First-principles data

rev-vdW-DF2 run on amorphous SiO2 with 4.1 OH per nm², band of the skeletal bend at C bonded to three C and Ru (mixed with the antisymmetric Ru-C stretch of CH bonded to two C and Ru; one mode per cell) at the reacting site before the step O-H* + O-Ru(EtCp)* → (O)2Ru* + EtCpH (earlier: Ru(EtCp)(dmpd) binds at O-H and loses dmpd as Hdmpd; dmpd = 2,4-dimethylpentadienyl), 1.5 nm² cell (remark: such values missed their lab check in r2SCAN+rVV10; one small patch, and a learned potential made the glass) finished: harmonic frequency = 579 cm^-1